Formula  Space group  System  Theory  Remark  Result
O interstitial in low-density amorphous InGaZnO₄ (5.24 g/cm³)  -  site where it relaxes to a peroxide ion in the 0 charge state, with one O coordinated to In at 2.14 and 2.15 Å and the other to Zn at 2.04 Å and In at 2.28 Å  r²SCAN  a learned potential made the glass; not checked against measurements, and a related check on crystals missed; one site in one model; includes a lasting rearrangement of the glass  (0/2-) level relative to the valence band maximum 0.33 eV
Cu(CH3N(CH3)CH2C(CH3)O) adsorbed on Al-terminated θ-CuAl2(001)  -  -  optB88-vdW//rev-vdW-DF2  the same calculation in rev-vdW-DF2 missed its lab check  ΔE_form, energy zero set by solid Cu and CH₄, H₂O, NH₃ and H₂ gases 3.04 eV
diamond-cubic Ge  Fd-3m  Rh on Ge's site, net spin 0 μB at charge +1 and 1 μB at charge 0  r²SCAN  such energies were too low in their lab check  Eem for electron capture at q = +1 (vertical, if radiative) 0.31 eV; Franck-Condon photoionization energy for electron release from charge 0 0.35 eV; vertical emission energy for recombination of a valence band hole with the defect in charge state 0 0.10 eV; vertical photoionisation energy for hole release from charge state +1 0.14 eV
wurtzite GaN with Mg on 12.5% of the cation sites and compensating vacancies on 4.17% of the N sites  -  zero stress, one Ga₄₂Mg₆N₄₆ special quasirandom structure (SQS)  GGA-PBEsol  the same calculation in r2SCAN+rVV10 missed its lab check; the gap is narrow, which makes responses unsure  electronic dielectric constant in the basal plane 6.67; εzz^∞ (z ∥ c) 6.77
α-cristobalite SiO₂(101) with OSiMe3 and OH coverages of 2.4 and 2.4 nm⁻²  -  C atom (bonded to 3 H and Al; one of 3 alike) of intact adsorbed AlMe3, surface coverage 0.61 nm⁻²  HSE06 ΔSCF on r²SCAN+rVV10 geometries  not checked against measurements; one of several forms of this termination  C 1s core-level shift with respect to C bound to 3 H and Al in gaseous TMA -1.78 eV
wurtzite Al₀.₆₇Sc₀.₃₃N in which Ti replaces 2.08% of the cations and C replaces 2.08% of the anions  -  unstressed single-domain crystal, disorder represented by a single Al₃₁Sc₁₆TiCN₄₇ quasirandom cell  r²SCAN+rVV10  not checked against measurements  e33 piezoelectric coefficient 2.62 C m⁻²; e31 piezoelectric coefficient -0.76 C m⁻²; e15 piezoelectric coefficient -0.23 C m⁻²; effective thin-film piezoelectric coefficient e31,f -2.51 C m⁻²
planar-constrained hexagonal h-AlN with 12.5% of the cations replaced by Zn and 4.17% by Mo  -  zero stress, one Al₄₀Zn₆Mo₂N₄₈ special quasirandom structure (SQS)  HSE06 on r²SCAN+rVV10 geometries  not checked against measurements; a structure has almost no gap, so the k-mesh may be too coarse  ΔE relative to wurtzite 188.3 meV per formula unit
amorphous mixed oxide of indium, gallium and zinc in the atomic proportions 1:1:2  -  Zn atom (bonded to 4 O; 3.89 Å from the defect) at interstitial H (charge -1; as H on metal; nearest metals Ga at 1.6 Å, Zn at 2.1 Å, Ga at 2.6 Å, Zn at 2.7 Å and Ga at 3.1 Å)  HSE06 on r²SCAN geometries  such values missed their lab check; a learned potential made the glass; usually not the lowest form at this charge  ⁶⁷Zn quadrupolar coupling constant C_Q 25.0 MHz
the gas-phase ion-pair formation e⁻ + MnF3 → MnF2⁺ + F⁻ + e⁻  -  -  r²SCAN-D4//ωB97X-D3(BJ)  not checked against measurements  reaction threshold energy from thermochemistry at 0 K 10.99 eV
Ru(cyclo[CCHCHCHCH])(C₂H₅)(CO)₂/Ru(10-11)  -  -  rev-vdW-DF2  a ligand is bound by another atom than usual; a pose with a barely broken bond is lower; some starts fell apart, so it may be short-lived  adsorbate net charge from Bader charge analysis -1.38 e; work-function difference between the surface with and without the adsorbate, one adsorbate per 1.59 nm² -0.45 eV; wavenumber of the stiffest harmonic adsorbate mode 3061 cm⁻¹
the gas-phase ion-pair formation e⁻ + tBuSH → StBu⁺ (rearranged) + H⁻ + e⁻  -  parent molecule: tert-butanethiol  PBE0-D3(BJ)//ωB97X-D3(BJ)  not checked against measurements  reaction threshold energy from thermochemistry at 0 K 9.32 eV
dissociation step *Al(C₂H₅)₂F → *Al(C₂H₅)F + *C₂H₅ on the (110) facet of RhAl terminated by both Al and Rh  -  -  rev-vdW-DF2  -  dTS(Al-C), breaking bond 3.39 Å; imaginary frequency of the transition state (magnitude, rigid slab) 59 cm⁻¹; net charge on the adsorbate at the saddle point (Bader partitioning) -0.01 e; ZPE correction to Ea,fwd -0.05 eV